Within RPBE on r²SCAN+rVV10 geometries, a shorted capacitor of polar (Pca21) Hf0.5Zr0.5O2 (001) between W(110) electrodes (8 cation planes thick, ordered alloy, bcc W strained to fit the film, abrupt single-domain model, polarization counted from cubic fluorite, with Mg in place of all the outermost cations and 1 O removed for each outermost cation at its top interface, polarized toward the top interface) (remark: not checked against measurements; the film became distorted at an interface) is found to have a Δ(E_CBM − E_F) at the top interface relative to the stoichiometric termination of 0.38 eV.